r²SCAN run on TlHgBr3 (space group Pm-3m, no. 221) finished: electronic density of states near the Fermi level (within about 0.2 eV) = 0.141 states/eV per atom